{"formula": "YBiV2O8", "sg": "I-4m2", "case": "H substituting for O (site 2 of 2), 12.5% H", "xc": "r²SCAN", "net μ_spin per cell [Bohr magnetons]": 1}
{"formula": "SrAuF4", "sg": "I4/mcm", "case": "selenium substituting for fluorine, 1 in 16", "xc": "r²SCAN", "lattice parameter a [angstrom]": 5.986, "lattice parameter c [angstrom]": 11.15, "d_avg (doped site to nearest atom) [angstrom]": 2.379, "relative change in volume per atom [%]": 4.389}
{"formula": "Sr4CrMoO8", "sg": "Cmmm", "xc": "DFT-LDA", "remark": "doubtful: it includes the strain energy of another functional's geometry", "formation energy per atom [eV/atom]": -3.06}
{"formula": "Cs2CuAuBr6", "sg": "I4/mmm", "case": "(100) facet, 11.3 Å film", "xc": "HSE", "surface energy [J/m^2]": 0.08}